Computed values

| Crystal | Space group | Theory | Remark | Formation energy [eV per atom] |
|---|---|---|---|---|
| rhombohedral Ti4C3Pb | R-3m, rhombohedral | r²SCAN | - | -0.88 |
| rhombohedral MgPb2Sn2Te5 | R3m, rhombohedral | revTPSS | doubtful: it includes the strain energy of another functional's geometry | -0.45 |
| NpAs2 | P4/nmm | LDA | - | -0.39 |
| cubic InGeTe2 | Fd-3m, cubic | PBEsol | - | -0.17 |
| orthorhombic Cu2HgGeSe3Te | Amm2, orthorhombic | r²SCAN | - | -0.25 |
| cubic MoFeCoGe | F-43m, cubic | r²SCAN | - | 0.09 |
| rhombohedral Hf2AlN | R-3m, rhombohedral | r²SCAN | - | -1.15 |
| Na2Zn2GeSn | P-6m2 | r²SCAN | - | -0.08 |